Crystal, System, Functional, Remark, Result
aqueous oxidation of the Si-Si bond of SiH3-SiH3 (a cluster model of silicon) by H2O2 with NH3, "3 further explicit waters, etchant at 1 mol/L, its parts already together, an alternative to the lowest path found, multistep oxidation", LC-ωPBE-D3(BJ)/SMD//B3LYP-D4, this method missed its lab check, Gibbs energy barrier at 25 °C (largest rise from the reactants or any minimum reached first) 115.5 kJ/mol
aqueous cleavage of the Si-N bond of Si(OH)2-NH in the ring Si(OH)2NH(SiH2NH) (a cluster model of silicon nitride) by F⁻, "3 further explicit waters, etchant at 1 mol/L, associative path", LC-ωPBE-D3(BJ)/SMD//B3LYP-D4, this method missed its lab check; ωB97M-V's Si-N barriers are far below those from measured etch rates, "Gibbs energy barrier at 25 °C (largest rise from the reactants or any minimum reached first) 41.1 kJ/mol; log10 of the Eyring rate per bond in s⁻¹ (25 °C, 1 mol/L of etchant) 5.6"
aqueous reaction of H₃PO₄ with Zr(OH)₃-NHZr(OH)₃ (a model cluster for the oxidised surface of zirconium nitride) that breaks the Zr–N bond, "3 further explicit waters, etchant at 1 mol/L, a path on which the metal first binds the new group", PBE0-D3(BJ)/SMD//B3LYP-D4, "this method missed its lab check; rough, as its top isn't a saddle; the metal has fewer neighbors than in many solids, so may react far more easily than its film; the metal may hold too few waters; ωB97M-V's barriers on metals are below measured ones; forms with a further bridge, which can be much lower, were left out", "Gibbs energy barrier at 25 °C (largest rise from the reactants or any minimum reached first) 58.3 kJ/mol; log10 of the Eyring rate per bond in s⁻¹ (25 °C, 1 mol/L of etchant) 2.6"
"aqueous cleavage of the Zn-O bond of Zn(OH)(H2O)2-OSn(OH)3 (a cluster model of an oxide of In, Ga, Zn or Sn, such as IGZO or ITO) by oxalic acid", "3 further explicit waters, etchant at 1 mol/L, a path on which the metal first binds the new group", ωB97M-V/C-PCM//B3LYP-D4, "this method missed its lab check; the vibrations don't confirm a saddle; the metal has fewer neighbors than in many solids, so may react far more easily than its film; the metal may hold too few waters; ωB97M-V's barriers on metals are below measured ones; forms with a further bridge, which can be much lower, were left out", "Gibbs energy barrier at 25 °C (largest rise from the reactants or any minimum reached first) 50.1 kJ/mol; log10 of the Eyring rate per bond in s⁻¹ (25 °C, 1 mol/L of etchant) 4.0"
"aqueous TaO(OH)₂-OTaO(OH)₂ + F⁻ reaction (Ta–O cleavage, Ta₂O₅ cluster model)", "3 further explicit waters, etchant at 1 mol/L, a path on which the metal first binds the new group", r²SCAN-D4/SMD//B3LYP-D4, "this method missed its lab check; the metal has fewer neighbors than in many solids, so may react far more easily than its film; the metal may hold too few waters; ωB97M-V's barriers on metals are below measured ones; forms with a further bridge, which can be much lower, were left out", "Gibbs energy barrier at 25 °C (largest rise from the reactants or any minimum reached first) 58.7 kJ/mol; log10 of the Eyring rate per bond in s⁻¹ (25 °C, 1 mol/L of etchant) 2.5"
the aqueous cleavage of the Si-C bond of Si(OSiH3)2(OH)-CH3 (a cluster model of a low-k organosilicate) by OH⁻, "3 further explicit waters, etchant at 1 mol/L, associative path", LC-ωPBE-D3(BJ)/SMD//B3LYP-D4, this method missed its lab check, "Gibbs energy barrier at 25 °C (largest rise from the reactants or any minimum reached first) 152.6 kJ/mol; log10 of the Eyring rate per bond in s⁻¹ (25 °C, 1 mol/L of etchant) -13.9"
"aqueous reaction Si(NH₂)₂(OH)-NHSiH₃ + F⁻ (Si–N cleavage, SiN_x cluster model)", "3 further explicit waters, etchant at 1 mol/L, associative path", PBE0-D3(BJ)/SMD//B3LYP-D4, this method missed its lab check; ωB97M-V's Si-N barriers are far below those from measured etch rates, "Gibbs energy barrier at 25 °C (largest rise from the reactants or any minimum reached first) 68.5 kJ/mol; log10 of the Eyring rate per bond in s⁻¹ (25 °C, 1 mol/L of etchant) 0.8"
aqueous Ge-Sn oxidation by CH3CO3H (GeSn cluster model: GeF₃-SnH₃), "3 further explicit waters, etchant at 1 mol/L, multistep oxidation", r²SCAN-D4/SMD//B3LYP-D4, this method missed its lab check, "Gibbs energy barrier at 25 °C (largest rise from the reactants or any minimum reached first, even off the path) 68.1 kJ/mol; log10 of the Eyring rate per bond in s⁻¹ (25 °C, 1 mol/L of etchant) 0.9"
the aqueous cleavage of the Si-O bond of Si(OSiH3)3-OH (a cluster model of SiO2) by HF with HCl, "3 further explicit waters, etchant at 1 mol/L, its parts already together, an alternative to the lowest path found, associative path", ωB97M-V/C-PCM//B3LYP-D4, this method missed its lab check, Gibbs energy barrier at 25 °C (largest rise from the reactants or any minimum reached first) 73.4 kJ/mol
the aqueous cleavage of the Si-Si bond of SiH2(OH)-Si(SiH3)3 (a cluster model of silicon) by HF, "3 further explicit waters, etchant at 1 mol/L, associative path", ωB97M-V/C-PCM//B3LYP-D4, this method missed its lab check, "Gibbs energy barrier at 25 °C (largest rise from the reactants or any minimum reached first) 65.3 kJ/mol; log10 of the Eyring rate per bond in s⁻¹ (25 °C, 1 mol/L of etchant) 1.3"
the aqueous cleavage of the Si-N bond of Si(NH2)2F-NHSiH3 (a cluster model of silicon nitride) by H2O2 (keeping its O-O bond), "3 further explicit waters, etchant at 1 mol/L, associative path", PBE0-D3(BJ)/SMD//B3LYP-D4, "this method missed its lab check; probably overstates the barrier, as another protonated group would leave first; ωB97M-V's Si-N barriers are far below those from measured etch rates", "Gibbs energy barrier at 25 °C (largest rise from the reactants or any minimum reached first) 50.2 kJ/mol; log10 of the Eyring rate per bond in s⁻¹ (25 °C, 1 mol/L of etchant) 4.0"
"low-k OSG Si-C hydrolysis (aqueous, ethylenediamine-assisted, cluster model SiF₃-CH₃)", "3 further explicit waters, etchant at 1 mol/L, associative path", ωB97M-V/C-PCM//B3LYP-D4, this method missed its lab check, "Gibbs energy barrier at 25 °C (largest rise from the reactants or any minimum reached first) 140.7 kJ/mol; log10 of the Eyring rate per bond in s⁻¹ (25 °C, 1 mol/L of etchant) -11.9"